Computed values

Formula, Symmetry, Case, Functional, Remark, Result
NiMo2O6, Pbcn, -, r2SCAN+U, the magnetic order is undecided, largest atomic magnetic moment 1.69 Bohr magnetons; modulus of the electron spin polarization P(EF) 100 %; ferromagnetic stabilization energy relative to the lowest competing magnetic order -9 meV per magnetic atom
Co1 Ga7 Np1, P4mm, -, r2SCAN meta-GGA, -, E_f -0.21 eV atom⁻¹
Fe2 Ga1 Mn1, P4/mmm, transition: Curie, PBE linear response, -, linear-response Curie–Weiss temperature ΘCW 328 K
InIBr2, C2/m, -, optB86b-vdW, -, volume 39.8 Å3/atom
K3 P7 S19, P21, -, HSE06 hybrid DFT, -, calculated energy gap 2.82 eV
Au2 Pb1 S2, C2/c, -, optB86b-vdW, -, E_f -0.24 eV atom⁻¹
C2 Li2 Mg1 O6, R3, spin-unpolarized, HSE06 hybrid DFT, -, calculated energy gap 5.96 eV
B2 RbCl, -, -, r2SCAN meta-GGA, -, magnetization M 0.00 μB/atom
Bi1 Lu1 Se3, P21/m, -, HSE06 hybrid DFT, -, calculated minimum direct energy gap 2.15 eV
CuInSnSe4, I-4, -, r2SCAN+rVV10, -, volume 26.1 Å3/atom
PrPd3O4, Pm-3n, -, DFT (PBE), -, volume 13.1 Å3/atom
Li3 O4 V1, P63mc, -, r2SCAN meta-GGA, -, crystal density 2.70 g/cm³; cohesive energy 5.15 eV atom⁻¹
Ba3 Hg1 O9 Ta2, P-3m1, -, HSE06 hybrid DFT, -, calculated minimum direct energy gap 4.96 eV; crystal density 8.36 g/cm³; formation energy with respect to competing phases 31 meV atom⁻¹
EuPdSn2, Cmcm, -, r2SCAN meta-GGA, -, incompressibility 61 GPa
As2 Be1 Fe1 Rb1, Cmme, -, r2SCAN+rVV10, -, formation energy with respect to competing phases -36 meV atom⁻¹
Bi25O24Cl27, P1, -, r2SCAN+rVV10, -, crystal density 6.83 g/cm³; formation energy with respect to competing phases 22 meV atom⁻¹; cohesive energy 3.67 eV atom⁻¹